First-principles data

According to PET-OMat-S+D3(BJ) (machine-learned potential), LaPS4 in I-4, #82 has a formation energy of -1.2 eV atom⁻¹.
According to PBEsol, NaLiCo2O4 (sodium lithium cobalt oxide) in R-3m, #166 (SL with (m, n) = (1, 1)) has a formation energy of -1.5 eV atom⁻¹.
At the PET-OMat-S (machine-learned potential) level, AgAu intermetallic in P3m1, #156 shows a formation energy of 0.0 eV atom⁻¹. Experimentally, Ag0.5Au0.5 (alloy, Fm-3m) has a formation enthalpy of -0.95 kcal/mol (solid solution).
At the r²SCAN level, delta-AlLiO2 shows a formation energy of -3.0 eV atom⁻¹. Measurements on AlLiO2 (phase not stated) find a formation enthalpy of -284.5 kcal/mol.